Simulation summary

Q: What does PET-OMat-S+D3(BJ) (machine-learned potential) give for the point defect Ca_Mg in magnesium hexafluorotitanate in Fm-3m, No. 225 (site fraction 1/8)?
A: The substitutional energy is -1.38 eV.

Task: estimate the PET-OMAD-S (machine-learned potential) result for the point defect In_Ge (site 2 of 3) in lanthanum palladium gold germanide La2PdAu3Ge4 in P-4m2, No. 115 (site fraction 1/16).
Answer: substitutional energy 0.00 eV

Q: What does r²SCAN give for the point defect Ca_Y (8-fold site) in yttrium germanide Y5Ge3 in P63/mcm, No. 193 (site fraction 1/20)?
A: The substitutional energy is 0.32 eV.

Task: estimate the HSE result for the point defect Au_Fe in γ-iron (site fraction 1/27) (remark: doubtful: it includes the strain energy of another functional's geometry).
Answer: substitutional energy 0.22 eV

Task: estimate the MS-B86bl result for the point defect Hf_Ti (site 3 of 3) in titanium chromium nitride Ti5CrN6 in C2/m, No. 12 (site fraction 1/15) (remark: not the ground state; doubtful: it includes the strain energy of another functional's geometry).
Answer: substitutional energy 0.09 eV

Q: What does LDA give for Fe substituting for Si in CsCl-type RuSi in Pm-3m (1 in 16) (remark: doubtful: it includes the strain energy of another functional's geometry)?
A: The substitutional energy is 1.60 eV.

Task: estimate the GGA-PBEsol result for the point defect Pt_Pd (site 4 of 4) in Y-Zr-Pd compound Y2ZrPd9 in P4/mmm, No. 123 (site fraction 1/18).
Answer: substitutional energy -0.28 eV

Task: estimate the PET-OMat-S (machine-learned potential) result for the point defect Mo_Ti in titanium niobium silicide TiNbSi in P31m, No. 157 (site fraction 1/9).
Answer: substitutional energy 0.68 eV

Task: estimate the BEEF-vdW result for the point defect Al_Sn in Ni-Cu-Sn compound NiCuSn2 in P-3m1, No. 164 (site fraction 1/18) (remark: doubtful: it includes the strain energy of another functional's geometry).
Answer: substitutional energy 0.00 eV

Task: estimate the r2SCAN+D3(BJ) result for P substituting for Te (site 1 of 2) in Zr3SSe3Te2 in P3m1 (1 in 8).
Answer: substitutional energy 1.08 eV

Q: What does GGA-PBEsol give for the point defect Zn_In in Au-In-Sn compound AuInSn in F-43m, No. 216 (site fraction 1/8)?
A: The substitutional energy is 0.13 eV.

Q: What does r²SCAN give for the point defect Cl_O (next to 3 Co and 1 Cu) in copper cobalt chromium oxide Cu2CoCrO4 in C2/m, No. 12 (site fraction 1/16) (remark: doubtful: the cell isn't fully relaxed)?
A: The substitutional energy is 4.18 eV.

Task: estimate the GGA-PBEsol result for the point defect Ti_Zr in Zr-Mo-Fe compound Zr2MoFe3 in R-3m, No. 166 (site fraction 1/12) (remark: doubtful: it relaxed to a cell whose proportions differ from the given one's by over 8%).
Answer: substitutional energy 0.11 eV

Task: estimate the SevenNet-0 (machine-learned potential) result for Bi substituting for Ta in Ta2WVS8 in P-6m2 (1 in 6) (remark: doubtful: it includes the strain energy of another functional's geometry).
Answer: substitutional energy 4.30 eV

Q: What does GGA-PBEsol give for the point defect Li_Cd (site 1 of 3) in Cd3SbBr3 in Pm, No. 6 (site fraction 1/12) (remark: doubtful)?
A: The substitutional energy is -1.19 eV.

Q: What does PET-OMAD-S (machine-learned potential) give for Br substituting for S in MgZn3STe3 in Amm2 (1 in 4)?
A: The substitutional energy is 0.28 eV.

Task: estimate the r2SCAN+D3(BJ) result for S substituting for Se (6-fold site) in Sb10Se3 in R-3m (1 in 12).
Answer: substitutional energy -0.01 eV

Q: What does PET-OMat-S (machine-learned potential) give for the point defect Co_Ti in L12 TiPd3 (site fraction 1/8)?
A: The substitutional energy is 2.60 eV.

Q: What does PET-OMat-S (machine-learned potential) give for the point defect Bi_Sb (site 1 of 2) in zirconium titanium nickel antimonide Zr2TiNi4Sb4 in I-42m, No. 121 (site fraction 1/12)?
A: The substitutional energy is 0.78 eV.

Task: estimate the r²SCAN result for the point defect Li_Ag (4-fold site) in La-Ag-Al compound LaAg2Al2 in Cmme, No. 67 (site fraction 1/12).
Answer: substitutional energy 0.43 eV

Task: estimate the r²SCAN result for Hg substituting for Ga (5-fold site) in Y3Au7Ga4 in P-1 (1 in 8).
Answer: substitutional energy 0.92 eV

Q: What does MACE-MPA-0 (machine-learned potential) give for Pb substituting for In (next to 4 As) in In6As5Sb in C2 (1 in 24)?
A: The substitutional energy is 0.87 eV.

Task: estimate the r²SCAN result for the point defect Cd_Al in Nb-W-Al compound Nb6WAl in Pm-3, No. 200 (site fraction 1/4).
Answer: substitutional energy 1.52 eV

Q: What does r2SCAN+SOC give for the point defect Sn_Al in indium gallium aluminum antimonide InGa4AlSb6 in Pm, No. 6 (site fraction 1/4) (remark: doubtful: it includes the strain energy of another functional's geometry)?
A: The substitutional energy is 0.95 eV.